{"compound": "CaMgTl2Al", "space_group": "I-4m2", "method": "rSCAN", "N(E) within ~0.2 eV of EF [states/eV per atom]": 0.237}
{"compound": "Ru5Pt4", "space_group": "I4/mmm", "system": "+2% axial strain in the [110] direction", "method": "hybrid DFT (HSE06)", "N(E) within ~0.2 eV of EF [states/eV per atom]": 0.571, "E_strained − E_unstrained [meV/atom]": 6.959, "uniaxial normal stress (compression negative) [GPa]": 7.962}
{"compound": "Co6SiSb", "space_group": "P4/mmm", "system": "-0.75% axial strain in the [001] direction", "method": "DFT (r2SCAN)", "N(E) within ~0.2 eV of EF [states/eV per atom]": 0.932, "spin polarisation of the electronic states near the Fermi level [%]": -70.21, "largest local spin magnetic moment μ_spin [Bohr magnetons]": 1.839}
{"compound": "La3RhTe2", "space_group": "I4/mmm", "method": "AM05", "N(E) within ~0.2 eV of EF [states/eV per atom]": 0.791}
{"compound": "ZrNbSi2Bi2", "space_group": "P4mm", "system": "-1.2% uniaxial strain along [001]", "method": "hybrid DFT (HSE06)", "remark": "doubtful", "N(E) within ~0.2 eV of EF [states/eV per atom]": 0.242}
{"compound": "Cd3PbTe4", "space_group": "Pm-3m", "method": "DFT (r2SCAN)", "N(E) within ~0.2 eV of EF [states/eV per atom]": 0.220, "shear modulus (VRH average) [GPa]": 23.34, "isotropic Young's modulus in the Voigt–Reuss–Hill (VRH) scheme [GPa]": 60.56, "C11 [GPa]": 89.46, "C12 [GPa]": 29.92, "C44 [GPa]": 19.82}
{"compound": "Ta7Mo", "space_group": "P4/mmm", "method": "mBEEF", "N(E) within ~0.2 eV of EF [states/eV per atom]": 1.242}
{"compound": "Pd5CuCd4", "space_group": "P4/mmm", "system": "+1.5% axial strain in the [110] direction", "method": "DFT (r2SCAN)", "N(E) within ~0.2 eV of EF [states/eV per atom]": 0.274, "E_strained − E_unstrained [meV/atom]": 1.091, "uniaxial normal stress (compression negative) [GPa]": 1.717}
{"compound": "Ga5N3PAs", "space_group": "R3m", "method": "DFT-PBEsol", "remark": "doubtful", "N(E) within ~0.2 eV of EF [states/eV per atom]": 0.070}
{"compound": "Sc2PtAl4Ge2", "space_group": "I4/mmm", "method": "WC", "N(E) within ~0.2 eV of EF [states/eV per atom]": 0.389}
{"compound": "orthorhombic iron tetraboride", "system": "+3% (001) biaxial strain", "method": "DFT (r2SCAN)", "N(E) within ~0.2 eV of EF [states/eV per atom]": 0.376, "E_strained − E_unstrained [meV/atom]": 25.93, "average of the two in-plane principal stresses (tension taken as positive) [GPa]": 18.83}
{"compound": "YbPt5", "space_group": "P6/mmm", "system": "+1.6% axial strain in the [0001] direction", "method": "DFT (r2SCAN)", "remark": "doubtful: two programs disagree under PBEsol", "N(E) within ~0.2 eV of EF [states/eV per atom]": 0.579, "E_strained − E_unstrained [meV/atom]": 4.393}
{"compound": "CoNi3Ge2Si2", "space_group": "Pm", "method": "DFT (LDA)", "N(E) within ~0.2 eV of EF [states/eV per atom]": 0.310}
{"compound": "Fe5Pt4Mn", "space_group": "P4/mmm", "method": "DFT (LDA)", "N(E) within ~0.2 eV of EF [states/eV per atom]": 0.841, "spin polarisation of the electronic states near the Fermi level [%]": -8.44, "largest local spin magnetic moment μ_spin [Bohr magnetons]": 3.102}
{"compound": "hcp platinum", "method": "r2SCAN+rVV10", "N(E) within ~0.2 eV of EF [states/eV per atom]": 1.597}
{"compound": "Ir3Si", "space_group": "I4/mcm", "system": "-2% (110) biaxial strain", "method": "OFR2", "remark": "doubtful: the average over energy may be far from the value at the Fermi level itself, and can even change the other way", "N(E) within ~0.2 eV of EF [states/eV per atom]": 0.594}